Calculated properties

r2SCAN gives a Zn atom (bonded to 4 O; 2.99 Å from the defect) at an O vacancy (charge 0; the missing O was bonded to 1 In, 1 Ga and 1 Zn; nearest metals Ga at 1.5 Å, Zn at 1.7 Å, In at 2.3 Å, Zn at 3.0 Å and Zn at 3.2 Å) in underdense amorphous InGaZnO4 of density 5.24 g/cm³ (remark: not checked against measurements; a learned potential made the glass; the structure isn't a minimum in HSE06; with the core hole its sign may differ) a ΔE_B(Zn 1s, initial state) with respect to the pristine-film Zn average of 0.23 eV and a ΔE_B(Zn 1s, initial state) with respect to the same site in the defect-free cell of -0.03 eV.